{"formula": "AgZn₂InSe₄", "sg": "I-42m, #121", "case": "(102) surface plane", "xc": "r²SCAN+rVV10", "specific surface energy [J m-2]": 0.50}
{"formula": "CaMo2O4", "sg": "I-4m2", "xc": "HSE06 hybrid DFT", "formation enthalpy [eV/atom]": -2.06}
{"formula": "Cu3Au-type Pt₃In", "case": "(211) surface plane", "xc": "r2SCAN meta-GGA", "specific surface energy [J m-2]": 1.64}
{"formula": "Cs₂RbAu₃As₂", "sg": "R-3m, #166", "xc": "AFQMC on cohesion (against r²SCAN+rVV10)", "auxiliary-field quantum Monte Carlo correction to the cohesive energy [eV/atom]": -0.20}
{"formula": "ScMn₂BC", "sg": "Cmcm, #63", "xc": "r2SCAN meta-GGA", "ρ [g/cm³]": 5.42, "E_compound − E_competing phases [meV per atom]": 43, "cohesion energy [eV/atom]": 5.27, "D(EF) [per eV per atom]": 0.41}
{"formula": "Mg₅TeSe₄", "sg": "Immm, #71", "xc": "r2SCAN meta-GGA", "shear modulus μ [GPa]": 43, "Young modulus [GPa]": 104}
{"formula": "TlGaSe2", "sg": "I4/mcm", "xc": "r²SCAN+rVV10", "magnetic moment per atom [μB per atom]": 0.00}
{"formula": "ScTi₂Co₃", "sg": "P4/mmm, #123", "case": "(110) surface plane", "xc": "r2SCAN meta-GGA", "vacuum work function [eV]": 4.10}
{"formula": "Fe₃(PO₄)₂·8H₂O", "sg": "C2/m, #12", "xc": "r²SCAN+U+rVV10", "formation enthalpy [eV/atom]": -1.47}
{"formula": "β-CsBiS₂", "case": "(100) surface plane", "xc": "r²SCAN+rVV10", "specific surface energy [J m-2]": 0.28}
{"formula": "La3SbN2", "sg": "Pmmn", "xc": "r²SCAN+rVV10", "compression modulus [GPa]": 74}
{"formula": "Ca₂Ti₃O₈", "sg": "C2/m, #12", "xc": "r2SCAN meta-GGA", "shear modulus μ [GPa]": 58, "Young modulus [GPa]": 153}